Simulation summary

crystal & symmetry & case & method & remark & result \\
\hline
rhombohedral BiPb$_2$Se$_6$Ti & #148 & - & PET-OMat-S (machine-learned potential) & without LO-TO splitting & highest-frequency Γ mode without LO–TO splitting 194 cm-1 \\
orthorhombic AuLaO$_2$ & #58 & - & PBEsol & - & volume 16.5 Å^3/atom \\
tetragonal Mn$_3$N$_2$ & #139 & biaxial ε$_∥$ = +1%, (001) plane & r²SCAN & not the ground state & net magnetic moment μ 1.79 Bohr magnetons per atom \\
monoclinic C$_{10}$H$_{10}$F$_6$ClN$_2$P & #12 & shear strain of +4.5% between the [100] and [010] directions & r2SCAN+D3(BJ) & doubtful: the differences between the cells may be largely numerical noise or rounding & calculated lowest direct bandgap 4.583 eV \\
rosiaite-type NiSb2O6 & P-31m & at 3 GPa & r²SCAN & - & ΔV/V$_0$ -2.010 % \\
Ba3Sr3SnPb2Ge3 & C2 & - & PBEsol & - & electronic DOS in a window of about ±0.4 eV centered on the Fermi energy 0.449 states/eV per atom; Voigt–Reuss–Hill shear modulus 20.60 GPa; polycrystalline Young's modulus (Hill) 51.33 GPa; VRH Poisson's ratio 0.246; longitudinal acoustic velocity (polycrystalline average) 3.226 km s⁻¹; polycrystalline shear wave velocity 1.873 km s⁻¹ \\
trigonal Mo$_4$Nb$_2$Ru$_3$ & #164 & - & HISS & - & electronic DOS in a window of about ±0.2 eV centered on the Fermi energy 0.557 states/eV per atom \\
monoclinic N$_4$Nb$_3$Ta & #11 & pressurized to 6 GPa & r²SCAN & doubtful: the cell's symmetry or starting geometry may have kept it from a lower structure & maximum first-shell bond length around nitrogen 2.319 Å; ΔV/V$_0$ -2.270 % \\